HISS predicts that a Si dangling bond backed by two C and one N near the nitrided SiO2/4H-SiC(11-20) interface (0.6 Å into the 4H-SiC from interface 1, total charge 0, reaction: Si• + NH3 → Si-NH2 + H) (remark: one path at one site in one model; the bonds that change differ from those named; not checked against measurements) has an Ea (forward) of 1.40 eV, a reverse energy barrier of 0.47 eV and an EFS − EIS of 0.93 eV.
HSE06 hybrid DFT predicts that a Si dangling bond (backed by three Si, a centre of the Pb family) near the interface of SiO2/Si0.75Ge0.25(110) interface with the Si0.75Ge0.25 strained to Si (0.9 Å into the Si0.75Ge0.25 from interface 1, total charge +1, reaction: Si-H + H in a bond of the channel → bare Si + H2) (remark: one path at one site in one model; this method missed its lab check) has an Ea (forward) of 0.93 eV, a reverse energy barrier of 0.58 eV and an EFS − EIS of 0.35 eV.
r2SCAN+rVV10 gives a (Ga2Al)≡N• dangling bond near the Si3N4/polar Al0.25Ga0.75N interfaces (1.0 Å into the Al0.25Ga0.75N from interface 2, the N face, (000-1), of Al0.25Ga0.75N against Si3N4, total charge 0, reaction: N• + H2 → N-H + H) (remark: one path at one site in one model; the bonds that change differ from those named; the released atom ends up bonded, not free; an end point may not be fully relaxed; more than one step, with one saddle converged; the path dips below its start; not checked against measurements) an Ea (forward) of 0.33 eV.
HISS gives regular indium-oxygen bond near the interface of amorphous HfO2 on amorphous In3GaZn2O8 (2.3 Å into the amorphous In3GaZn2O8 from interface 1, total charge 0, reaction: In-O + H2 → In-H + H-O) (remark: one path at one site in one model; the bonds that change differ from those named; not checked against measurements) an Ea (forward) of 1.13 eV, a reverse energy barrier of 0.40 eV and an EFS − EIS of 0.73 eV.
RPBE gives non-defect Si–Si bond near the interface of Si(001) covered by SiO2 (0.2 Å into the amorphous SiO2 from interface 2, total charge 0, reaction: Si-Si + HF → Si-F + H-Si) (remark: one path at one site in one model; not checked against measurements) an Ea (forward) of 0.78 eV, a reverse energy barrier of 1.90 eV and an EFS − EIS of -1.12 eV.
r2SCAN meta-GGA predicts that an O vacancy near the interface of HfO2 on SiO2 on Si(110) (1.9 Å into the amorphous SiO2 from interface 1, the upper (110) face of Si against SiO2, total charge 0, reaction: Si-Si + H2 → Si-H + H-Si) (remark: one path at one site in one model; not checked against measurements) has an Ea (forward) of 1.72 eV, a reverse energy barrier of 2.23 eV and an EFS − EIS of -0.51 eV.
HSE06 hybrid DFT gives near-interface regular oxygen atom, a-Al2O3 on a-In3GaZn2O8 (1.1 Å into the amorphous In3GaZn2O8 from interface 1, total charge +1, reaction: O-H → H on another O, sought towards the channel's middle) (remark: one path at one site in one model; may include a change elsewhere in the stack; not checked against measurements) an Ea (forward) of 1.87 eV, a reverse energy barrier of 0.52 eV and an EFS − EIS of 1.34 eV.
HISS predicts that a-SiO2/a-InGaZnO4 interface with a nearby oxygen vacancy (6.3 Å into the amorphous InGaZnO4 from interface 2, total charge +1, reaction: H in the O vacancy → the vacancy + H on a nearby anion) (remark: one path at one site in one model; not checked against measurements) has an Ea (forward) of 1.61 eV, a reverse energy barrier of 0.93 eV and an EFS − EIS of 0.68 eV.
HSE06 hybrid DFT predicts that a-HfO2/a-SiO2 interface with a nearby oxygen vacancy (2.0 Å into the amorphous HfO2 from interface 1, total charge +1, reaction: H in the O vacancy → the vacancy + H on a nearby anion) (remark: one path at one site in one model; not checked against measurements) has an Ea (forward) of 2.86 eV.
HSE06 hybrid DFT gives a regular Si-O bond near the interface of orthorhombic Hf0.5Zr0.5O2(100) on amorphous SiO2 (0.6 Å into the amorphous SiO2 from interface 1, total charge 0, reaction: among the atoms of Si-O + H2O, a step that breaks Hf-O, Hf-O and O-H and forms Hf-O and O-H) (remark: one path at one site in one model; a more direct path may be much lower; not checked against measurements) an Ea (forward) of 1.87 eV and a reverse energy barrier of 0.40 eV.
HISS gives a regular O atom near the interface of amorphous HfO2 on amorphous InGa3Zn2O8 (0.2 Å into the amorphous HfO2 from interface 1, total charge +1, reaction: O-H → H on another O, sought towards the channel's middle) (remark: one path at one site in one model; not checked against measurements) an Ea (forward) of 0.34 eV, a reverse energy barrier of 0.19 eV and an EFS − EIS of 0.15 eV.
r2SCAN+rVV10 predicts that a regular Al-O bond near the interface between a-Al2O3 and the bixbyite-structure In2O3(001) beneath it (2.0 Å into the amorphous Al2O3 from interface 2, total charge 0, reaction: Al-O + H2 → Al-H + H-O) (remark: one path at one site in one model; may include a change elsewhere in the stack; an end point may not be fully relaxed; the path dips below its start; not checked against measurements) has an Ea (forward) of 0.30 eV and an EFS − EIS of -0.27 eV.